Computed values

Formula, Symmetry, Method, Result
tin monotelluride, "Pnma, No. 62", rev-vdW-DF2, magnetization M 0.00 μB/atom
magnesium tin telluride Mg22SnTe24, "P1, No. 1", r2SCAN+rVV10, incompressibility 35 GPa